First-principles data

## O-precovered Ru(0001) (0.25 ML, hcp sites, 2×2), C atom (bonded to H and 2 C; one of 4 alike) of intact adsorbed benzotriazole, at a coverage of 0.99/nm²
r2SCAN ΔSCF on r2SCAN+rVV10 geometries results
remark: not checked against measurements
core-level C 1s binding-energy shift (relative to C bonded to H and 2 C in gaseous benzotriazole, a mean over 4 such atoms, after adding the adsorbate-free surface's work function): -1.45 eV
initial-state part of the C 1s shift (relative to C bonded to H and 2 C in gaseous benzotriazole, a mean over 4 such atoms, after adding the adsorbate-free surface's work function): 1.16 eV
final-state (screening) part of the C 1s shift (relative to C bonded to H and 2 C in gaseous benzotriazole, a mean over 4 such atoms, after adding the adsorbate-free surface's work function): -2.61 eV

## amorphous SiO2 with 4.1 OH groups/nm², C atom (in a molecule with no bond to the surface; bonded to 3 H and Si; one of 6 alike) of intact adsorbed SiMe3(NHSiMe3), at a coverage of 0.69/nm²
r2SCAN ΔSCF on r2SCAN+rVV10 geometries results
remark: not checked against measurements; one small patch, and a learned potential made the glass; the surface is metastable, as it has a lower form
core-level C 1s binding-energy shift (relative to C bonded to 3 H and Si in gaseous SiMe3(NHSiMe3)): -0.23 eV
initial-state part of the C 1s shift (relative to C bonded to 3 H and Si in gaseous SiMe3(NHSiMe3)): 0.32 eV

## bare Co(0001), C atom (in C2H6Al; bonded to 3 H and Al; C-Al 2.02 Å) of the adsorbed product of the step AlHMe2 → AlMe2* + H*, coverage 1.19 per nm²
r2SCAN ΔSCF on r2SCAN+rVV10 geometries results
remark: not checked against measurements; the product may have lower forms
core-level C 1s binding-energy shift (relative to C bonded to 3 H and Al in gaseous AlHMe2, after adding the adsorbate-free surface's work function): -1.60 eV
initial-state part of the C 1s shift (relative to C bonded to 3 H and Al in gaseous AlHMe2, after adding the adsorbate-free surface's work function): 1.29 eV
final-state (screening) part of the C 1s shift (relative to C bonded to 3 H and Al in gaseous AlHMe2, after adding the adsorbate-free surface's work function): -2.89 eV

## pristine rutile TiO2(110), C atom (in CH3; bonded to 3 H, and to Ti of the surface) of the adsorbed product of the step AlMe3 → AlMe2* + Me*, at a coverage of 0.87/nm²
r2SCAN ΔSCF on r2SCAN+rVV10 geometries results
remark: not checked against measurements; the product may have lower forms
chemical shift of the carbon 1s binding energy relative to carbon bound to 3 H and Al in vapour-phase trimethylaluminium: -1.10 eV
initial-state term of the carbon 1s core-level shift (CLS), taking carbon bonded to 3 H and Al in an isolated Al(CH₃)₃ molecule as zero: 0.92 eV
C 1s CLS final-state contribution (ref. C bonded to 3 H and Al, gaseous TMA): -2.02 eV

## amorphous Si3N4 (NH2: 4.3 nm⁻², NH: 4.3 nm⁻²), C atom (bonded to 3 H and N; one of 8 alike) of intact adsorbed Ti(NMe2)4, at a coverage of 0.86/nm²
HSE06 ΔSCF on r2SCAN+rVV10 geometries results
remark: not checked against measurements; one small patch, and a learned potential made the glass; the surface is metastable, as it has a lower form; partly dissociated, with a bond stretched by over 18%; a bond of the surface opens
core-level C 1s binding-energy shift relative to C bonded to 3 H and N in gaseous Ti(NMe2)4, a mean over 8 such atoms: -0.82 eV

## pristine monoclinic HfO2(001), C atom (bonded to 3 H and Al; one of 2 alike) of intact adsorbed AlMe2(OiPr), at a coverage of 0.95/nm²
HSE06 ΔSCF on r2SCAN+rVV10 geometries results
remark: not checked against measurements; the surface is metastable, as it has a lower form; at best metastable, as a reacted form is lower; a bond of the surface opens
C 1s core-level shift with respect to C bound to 3 H and Al in gaseous dimethylaluminum isopropoxide: -1.09 eV

## bare GaAs(110), C atom (bonded to 3 H and C; 2.7 Å above the adsorbate-free surface's top heavy atom) of intact adsorbed AlEt3, coverage 0.74 per nm²
HSE06 ΔSCF on r2SCAN+rVV10 geometries results
remark: not checked against measurements; partly dissociated, with a bond stretched by over 18%
C 1s core-level shift with respect to C bound to 3 H and one C in gas-phase triethylaluminum: -0.42 eV

## Si0.5Ge0.5(100)-(2×1), with one H on each dimer atom, C atom (in C4H12NSi; bonded to 2 H, N and C; one of 2 alike) of the adsorbed product of the step Si-H* + SiH2(NEt2)2 → Si-SiH2(NEt2)* + HNEt2, coverage 0.82 per nm²
PBEsol ΔSCF on r2SCAN+rVV10 geometries results
remark: not checked against measurements; one random arrangement of the alloy; the product may have lower forms
ΔBE C 1s vs. C bonded to 2 H, N and C in SiH2(NEt2)2(g): -0.70 eV

## bare TiN(100), C atom (in C4H10O3P; bonded to 3 H and C) of reacted BuPO3H2 (split into C4H10O3P (on Ti) and H (on Ti)), coverage 0.56 per nm²
r2SCAN ΔSCF on r2SCAN+rVV10 geometries results
remark: not checked against measurements; other products may be lower; the hole is probably overscreened in this small cell; a charge-transfer final state, so the main line may lie higher
core-level C 1s binding-energy shift (relative to C bonded to 3 H and C in gaseous BuPO3H2, after adding the adsorbate-free surface's work function): -1.55 eV
final-state (screening) part of the C 1s shift (relative to C bonded to 3 H and C in gaseous BuPO3H2, after adding the adsorbate-free surface's work function): -0.87 eV

## pristine rutile SnO2(110), C atom (in C3H9Si; bonded to 3 H and Si; C-Si 1.85 Å; one of 2 alike) of reacted SiMe3Cl (split into C3H9Si (on O) and Cl (on Sn)), at a coverage of 0.78/nm²
r2SCAN ΔSCF on r2SCAN+rVV10 geometries results
remark: not checked against measurements; other products may be lower
C 1s photoelectron line shift in binding energy, with C coordinated to 3 H and one Si in TMCS vapor set to zero: -0.67 eV
initial-state part of the C 1s shift relative to C bonded to 3 H and Si in gaseous SiMe3Cl: 0.39 eV
final-state (screening) part of the C 1s shift relative to C bonded to 3 H and Si in gaseous SiMe3Cl: -1.06 eV

## clean W(110), C atom (in C2H5N; bonded to 3 H and N) of the adsorbed product of the step NMe2* → MeN=CH2* + H* (earlier: NMe2 is adsorbed alone), at a coverage of 0.88/nm²
RPBE ΔSCF on r2SCAN+rVV10 geometries results
remark: not checked against measurements; the product may have lower forms
core-level C 1s binding-energy shift (relative to C bonded to 3 H and N in gaseous HNMe2, after adding the adsorbate-free surface's work function): -1.23 eV

## NH2/H-terminated Si(100)-(2×1) (one of each per dimer, all NH2 on the same side of the dimer row), C atom (bonded to 3 H and C; one of 2 alike) of intact adsorbed AlMe2(OiPr), at a coverage of 0.85/nm²
r2SCAN ΔSCF on r2SCAN+rVV10 geometries results
remark: not checked against measurements
chemical shift of the C 1s binding energy against C with 3 H and one C as neighbours in the free AlMe2(OiPr) molecule: -1.51 eV
initial-state part of the C 1s shift (relative to C bonded to 3 H and C in gaseous AlMe2(OiPr)): -0.39 eV
ΔE_FS, final-state contribution to the C 1s BE shift relative to C bonded to 3 H and C in gaseous DMAI: -1.12 eV